| Compound | Case | Method | Remark | Indium-115 quadrupolar coupling C_Q [MHz] |
|---|---|---|---|---|
| InGaZnO$_{4}$ quenched into the amorphous state at 3 K ps⁻¹ | In atom (bonded to 5 O and 1 H; to 6 O without the defect; 2.01 Å from the defect) at interstitial H (charge -1; as H on metal; nearest metals Zn at 1.8 Å, In at 2.0 Å, In at 2.4 Å, Ga at 2.7 Å and Ga at 2.7 Å) | LAK on r2SCAN geometries | such values missed their lab check, which had only other elements; a learned potential made the glass; usually not the lowest form at this charge | -206 |